DFT results

AlGe (P1̄); hybrid DFT (HSE06) (remark: doubtful); calculated bandgap energy 0.3 eV
Zr5V (C2/m); hybrid DFT (HSE06); calculated bandgap energy 0.0 eV
ordered Na₀.₅Li₀.₅BeAs (P3̄m1); DFT (r2SCAN); calculated bandgap energy 1.7 eV
CaAuHg₃ (I4mm), same cell size and shape as CaAuZn₃; hybrid DFT (HSE06); calculated bandgap energy 0.0 eV
Nb₂PdSi₂ (Immm); PBEsol+DMFT; calculated bandgap energy 0.0 eV
CaTiPt₂Sn (I4̄m2); DFT (PBEsol); calculated bandgap energy 0.0 eV
MgY₂Al (Fm3̄m); hybrid DFT (HSE06); calculated bandgap energy 0.0 eV
AuAg₃ (I4/mmm), (001) biaxial strain, ε∥ = -3%, ε⊥ = 0; DFT (PBEsol); calculated bandgap energy 0.0 eV